Computed values

Q: What does r2SCAN, against HSE06's band edges give for the Mg_i defect in Cu2In2TeS3 (C2)?
A: The donor CTL below the CB minimum is 0.15 eV and the depth of the deepest CTL from the closest band edge is 0.15 eV.